Q: What does r²SCAN give for N-decorated O vacancy near the interface of amorphous HfO₂ on amorphous SiO₂ (interface model 2) (0.3 Å into the amorphous HfO2 from interface 1) (remark: one site in one model; a metastable level in HSE06; the glass itself may hold the carrier; a nearby site is lower; a lower state of another sort isn't counted; the same calculation in HSE06 missed its lab check)?
A: The transition level above valence band of amorphous HfO2 (+3/+2) is 0.17 eV.

Q: What does rev-vdW-DF2 give for CH₃ on CO-covered, Si-terminated NiSi₂(111) (CO coverage 7.8 nm⁻²) (1.15 nm² cell) (remark: the surface itself rearranges; the layer rearranges into a lower form than its reference; the layer has a lower arrangement that the search missed; the layer is metastable)?
A: The shortest bond from adsorbate C to surface Si is 1.90 Å and the C-H bond length within the adsorbate is 1.10 Å.

Q: What does ωB97X-D3(BJ) give for the oxidative addition of CH₃CH₂I to Rh(C₂H₄)₂(acac) in the gas phase, giving Rh(C₂H₄)₂(C₂H₅)(acac)I (acac: acetylacetonate)?
A: The Hirshfeld charge on the Rh in the product is 0.42 e.

Task: estimate the r2SCAN+rVV10 result for the band of the O-H stretch of weakly hydrogen-bonded OH bonded to Si (the higher in wavenumber of 2 such; 2 modes per cell) at the reacting site before the step O-H* + SiMe3(NMe2) → O-SiMe3* + HNMe2 on hydroxylated α-cristobalite SiO₂(101) (single silanols, 4.9 OH/nm²) (1.6 nm² cell).
Answer: mean length of the stretching bonds 0.964 Å, Cartesian force constant between the bond's two atoms (along the bond) 48.9 eV/Å² and hydrogen-bond length from H to O 2.55 Å

Q: What does HSE06 on r2SCAN geometries give for an O atom (bonded to 1 In and 3 Zn; 3.40 Å from the defect) at interstitial H (charge -1; as a hydroxyl; nearest metals Zn at 2.4 Å, Zn at 2.5 Å, Zn at 2.5 Å, Zn at 2.5 Å and In at 3.1 Å) in amorphous In-Zn-O with In:Zn = 1:2 (remark: such values missed their lab check; a learned potential made the glass; it may ionize in a larger cell; metals trap two of the electrons, and in HSE06 such forms are almost never as stable as charge +1; includes a lasting rearrangement of the glass)?
A: The quadrupole coupling C_Q of ¹⁷O is 1.90 MHz.

Q: What does RPBE on rescaled r2SCAN geometries give for interstitial N paired with Ti substituting for Al in tetragonal copper dialuminide (CuAl₂) (space group No. 140) (θ phase structure, 96-site supercell, 3.99 Å apart, sharing no host neighbours, N beside 4 Al) (remark: not checked against measurements)?
A: The binding energy (positive if they attract) is -0.239 eV.

Task: estimate the DD-RSH-CAM result for a Sr_{Al} center in monoclinic ordered Sc₀.₁₂₅Al₀.₈₇₅N (space group No. 8) (an ordered alloy, on the 2a site with 4 N neighbours at a mean 1.91 Å) (remark: this method missed its lab check on levels).
Answer: emission width at 300 K (electron capture at charge 0) 0.61 eV

Task: estimate the r2SCAN on r2SCAN+rVV10 geometries result for an N atom (in NH; bonded to H, and to 3 Ir of the surface) of the adsorbed product of the step NH2* → NH* + H* (earlier: NH2 is adsorbed alone) on uncovered (111) face of iridium (coverage 0.98 per nm²) (remark: the product may have lower forms).
Answer: Bader charge of N (ground state) -0.99 e, Bader charge of N (with the core hole, counting its charge) -1.09 e and adsorbate's gain of Bader electrons with the core hole (which overstates the charge transfer) 0.92

Task: estimate the ωB97X-D3(BJ) result for the transition state of the gas-phase abstraction V(N(CH3)2)4 + CH3 → V(CH3NCH2)(N(CH3)2)3 + CH4 (triplet path).
Answer: C-H distance (breaking bond) 1.26 Å, C-H Mayer bond order (breaking bond) 0.61, C-H distance (forming bond) 1.48 Å and C-H Mayer bond order (forming bond) 0.42

Q: What does DD-PBE0 on HSE06 geometries give for the (S_{N}–Mg_{Al}) defect complex in w-aluminium nitride (charge +1, spin 1/2, about Cs symmetry, nucleus: N with 4 Al at 1.86 to 1.90 Å, 2.96 Å from the atom with the most spin, mean of 2 alike)?
A: The isotropic ¹⁴N hyperfine coupling a is 0.92 MHz, the axial ¹⁴N hyperfine coupling b (A∥ = a + 2b) is 1.66 MHz, the quadrupole coupling eQVzz/h of ¹⁴N is -0.09 MHz and the net spin on the atom (in its Voronoi cell) is 0.027 electrons.

Task: estimate the HSE06 ΔSCF on r2SCAN+rVV10 geometries result for a surface O atom (bonded to 3 Hf, and to Zn of the adsorbate; 1.4 Å below the adsorbate-free surface's top heavy atom) beside intact adsorbed ZnMe2 on (1̄11)-oriented monoclinic HfO₂ after surface hydroxylation (2.3 × 10¹⁴ terminal and 2.3 × 10¹⁴ bridging OH groups/cm²) (coverage 0.76 per nm²) (remark: its lab check passed, but had no case like this).
Answer: core-level O 1s binding energy (from the vacuum level of the adsorbate-free surface, calibrated to one measured line) 534.94 eV and core-level O 1s binding-energy shift (relative to the substrate's own line) -0.25 eV

Q: What does ωB97M-V//ωB97X-D3(BJ) give for the gas-phase dissociation V(NHMe)4⁺ → V(NHMe)3 + NHMe⁺ (rearranged) (remark: not checked against measurements)?
A: The dissociation energy at 0 K is 2.57 eV.